Calculated properties

| formula | symmetry | case | method | result |
|---|---|---|---|---|
| ordered GeS0.125Se0.875 | Cm, monoclinic | [010] axis strained by -2.25%, remaining dimensions unchanged | DFT-LDA | mean electron effective mass 0.23 m_e |
| ordered NbSe1.25Te0.75 | P3m1, trigonal | - | PBE+D3(BJ) | calculated band gap 0.00 eV |